Computed values

According to HSE06 hybrid DFT, a Ga dangling bond with three N back-bonds plus an added O atom near the interface between SiO2 and the polar faces of GaN (0.7 Å inside GaN from interface 1, SiO2/GaN on the (0001) Ga face) (remark: one site in one model; the site was built around H, so may be tight; a lower structure may be missing; the passivant also bonds to other atoms; not checked against measurements) has an O binding energy at fixed charge state q = +1 (free-atom reference, positive = bound) of 1.96 eV, an O binding energy at fixed charge state q = 0 (free-atom reference, positive = bound) of 4.01 eV, an O binding energy at fixed charge state q = -1 (free-atom reference, positive = bound) of 6.73 eV, a binding energy of O in the p-type limit (EF at the GaN VBM, free-atom reference, positive if bound) of 1.96 eV, an energy cost of removing the bound O as a free atom with EF at mid-gap of GaN of 3.17 eV and an E_bind(O) (isolated-atom reference, exothermic positive, EF = E_CBM of GaN) of 6.17 eV.
At the HISS level, a Si dangling bond (backed by three C) with added O near the interface of SiO2 on the polar faces of 4H-SiC (model 3) (0.7 Å into the 4H-SiC from interface 1, the Si face, (0001), of 4H-SiC against SiO2) (remark: one site in one model; the site was built around H, so may be tight; a lower structure may be missing; the passivant also bonds to other atoms; the defect moves or rebonds away from this site; not checked against measurements) shows an O binding energy at fixed charge state q = +1 (free-atom reference, positive = bound) of 3.19 eV and an O binding energy Eb (vs. free atom, positive = bound, EF at the 4H-SiC VBM) of 3.19 eV.
At the HISS level, a Si dangling bond (backed by two N and one O) with added O near the interface of Si4O5N2 on Si(001) (4.1 Å into the amorphous Si4O5N2 from interface 1) (remark: one site in one model; the site was built around H, so may be tight; a lower structure may be missing; the passivant also bonds to other atoms; its rebonding leaves an atom further out short of a bond; not checked against measurements) shows an O binding energy at fixed charge state q = +1 (free-atom reference, positive = bound) of 6.81 eV, an O binding energy at fixed charge state q = 0 (free-atom reference, positive = bound) of 6.53 eV, an O binding energy at fixed charge state q = -1 (free-atom reference, positive = bound) of 6.91 eV, an O detachment energy to a free atom (electron chemical potential at the Si valence band top, positive if bound) of 6.81 eV, an energy gained on binding a free oxygen atom when the Fermi level lies at silicon mid-gap of 6.53 eV and an oxygen binding energy referenced to the free atom for a Fermi level at the silicon conduction band edge (positive when bound) of 6.64 eV.
According to HSE06 hybrid DFT, a Si dangling bond (backed by two Si and one Ge) with added O near the interface of SiO2 on Si0.5Ge0.5(001) strained to Si (located in Si0.5Ge0.5, interface 2 at a distance of 0.8 Å) (remark: one site in one model; the site was built around H, so may be tight; a lower structure may be missing; the passivant also bonds to other atoms; not checked against measurements) has an O binding energy at fixed charge state q = -1 (free-atom reference, positive = bound) of 6.06 eV, a binding energy of O in the p-type limit (EF at the Si0.5Ge0.5 VBM, free-atom reference, positive if bound) of 5.65 eV, an energy cost of removing the bound O as a free atom with EF at mid-gap of Si0.5Ge0.5 of 6.02 eV and an E_bind(O) (isolated-atom reference, exothermic positive, EF = E_CBM of Si0.5Ge0.5) of 6.06 eV.
According to r2SCAN meta-GGA, an As dangling bond backed by one each of As, Ga and In, with an O atom added, near the interface of Al2O3 on As-terminated In0.5Ga0.5As(001) (0.9 Å into the In0.5Ga0.5As from its upper (001) interface with Al2O3, arsenic-terminated (interface 1)) (remark: one site in one model; a lower electronic state wasn't relaxed; the site was built around H, so may be tight; a lower structure may be missing; the passivant also bonds to other atoms; not checked against measurements) has an O binding energy at fixed charge state q = +1 (free-atom reference, positive = bound) of 4.78 eV.
At the r2SCAN meta-GGA level, an N vacancy–O complex in the interface region of SiO2 on Si3N4 (z = 1.8 Å into amorphous Si3N4, with z = 0 at interface 1) (remark: one site in one model; the defect moves or rebonds away from this site; not checked against measurements) shows an O binding energy at fixed charge state q = +1 (free-atom reference, positive = bound) of 7.98 eV, an O binding energy at fixed charge state q = 0 (free-atom reference, positive = bound) of 7.92 eV and an Eb(O) at EF = EV of a-Si3N4 (vs. free O atom, Eb > 0 means bound) of 7.98 eV.